DFT results

| crystal | system | theory | remark | reverse barrier height with respect to the products in their adsorbed state [eV] |
|---|---|---|---|---|
| H-covered 4H-SiC(0001) | reaction SiH4(g) + H* → SiH3* + H2(g) (exchange with a surface group; the molecule's Si atom gives one of its own H atoms to the leaving group, and takes the surface's) at a surface Si atom, 0.98 nm² cell | rev-vdW-DF2//r2SCAN+rVV10 | not checked against measurements; the path's product lies well above the lowest | 0.47 |